Within DFT (r2SCAN), a Ba-for-K substitution in ordered KTa₀.₅Nb₀.₅O₃ (Imm2) (site fraction 1/8) is found to have a lattice constant a of 5.667 Å, a lattice constant b of 8.014 Å, a lattice constant c of 5.667 Å, a mean distance from the doped site to its 12 nearest neighbours of 2.818 Å and a change in volume per atom of 0.169 %.

A (010)-oriented film of FeCoSi (thickness t ≈ 7 Å) was studied in DFT (PBEsol), where its net moment equals 1.01 μB/atom.

Within rVV10, a neutral O interstitial defect in Sn₂Si₄CGe₅ (R3) (periodic cell with 24 atoms) is found to have a density of states within about 0.4 eV of the Fermi level of 0.122 states/eV per atom.

The (010) facet of In₂GaP₂Sb (Imm2) (12.5 Å slab) was studied in hybrid DFT (HSE06), where its ionization energy equals 4.95 eV.

Within DFT (PBEsol), the (11-20) surface of HgAsP (P3m1) (7.0 Å film) is found to have a calculated smallest direct gap of 0.393 eV.

Ti2ZnO (Cmcm) was studied in DFT-LDA (remark: doubtful: it includes the strain energy of another functional's geometry), where its energy of formation equals -1.60 eV/atom.

Within SevenNet-0 (machine-learned potential), Tl₂MnCl₂Br₄ (I4/mmm) is found to have a lowest optical phonon at the zone centre (negative if imaginary) of -31.57 cm⁻¹.

The (110) facet of Ta₃Mo (Imma) (7.9 Å slab) was studied in hybrid DFT (HSE06) (remark: doubtful: it includes the strain energy of another functional's geometry), where its surface energy equals 3.06 J/m2.